Crystal  Symmetry  System  Method  Remark  Seebeck coefficient at 300 K (doping 1e+18 per cm³) [μV/K]  Seebeck coefficient at 300 K (doping 1e+19 per cm³) [μV/K]  Seebeck coefficient at 300 K (doping 1e+20 per cm³) [μV/K]  Seebeck coefficient at 300 K (doping 1e+21 per cm³) [μV/K]
ErPdP  Pnma  electrons  r2SCAN+SOC  The undoped crystal's own electrons and holes change the coefficient by 10 μV/K or more up to 10²⁰ per cm³ at 300 K, up to 10²⁰ at 600 K and up to 10²⁰ at 900 K, and the second set's often at heavier doping and lower temperature too. Those values hang on the overlap, and on giving electrons and holes the same relaxation time. r2SCAN can close a real gap. In the DFT code and without spin-orbit coupling, HSE06 gives these bands no gap  -21  -63  -118  -42